First-principles data

Compound  Space group  Case  Method  Remark  Result
Zr4GeC2S  #187  -  GGA-PBEsol  without LO-TO splitting  highest phonon wavenumber at q = 0 (without LO–TO splitting) 576 cm-1
ordered In0.5Al0.5N  #156  uniaxially strained by +1.6% along [1-100]  r²SCAN  -  average transverse strain -0.414 %
LiCa2NS  #123  -  r²SCAN+D3(BJ)  doubtful  hole effective mass (harmonic mean over directions) 0.506 mₑ
TaPtGa  #194  -  r²SCAN  -  formation energy per atom -0.6 eV/atom
Mg2Zn3S2Se3  R3m  -  TASK  -  calculated minimum vertical band gap 3.351 eV
Y2HfN3  #164  -  HSE06  -  formation energy per atom -1.8 eV/atom
In3Al4P7  #160  -  HISS+SOC  -  calculated bandgap 2.2 eV
Mg4ZnAl  #97  -  HSE06  -  DOS within ~0.2 eV of EF 0.334 states/eV per atom